First-principles data

Na4Ir3O8 (P4132) was studied in r²SCAN, where its shear modulus equals 46 GPa and its modulus of elasticity equals 117 GPa.
Within r²SCAN, tetragonal Fe2YGe2 (I4/mmm, tetragonal) is found to have a shear modulus of 58 GPa and a modulus of elasticity of 149 GPa.
trigonal OsTaC (P3, trigonal) was studied in r²SCAN, where its shear modulus equals 212.5 GPa and its modulus of elasticity equals 532 GPa.
Within r²SCAN, CsMgCl3·6H2O (C2/c) is found to have a shear modulus of 9 GPa and a modulus of elasticity of 22 GPa.
Within r²SCAN, tetragonal CoFeLu2C2 (P42/mcm, tetragonal) is found to have a shear modulus of 78 GPa and a modulus of elasticity of 196 GPa.
fluorite-type lanthanum dihydride (Fm-3m, cubic) was studied in r²SCAN, where its shear modulus equals 37 GPa and its modulus of elasticity equals 93 GPa.
Within r²SCAN, trigonal In3Pd2 (P-3m1, trigonal) is found to have a shear modulus of 44 GPa and a modulus of elasticity of 115 GPa.
Within r²SCAN, cubic AgMn8La20C12Sb7 (Fm-3m, cubic) is found to have a shear modulus of 40 GPa and a modulus of elasticity of 99 GPa.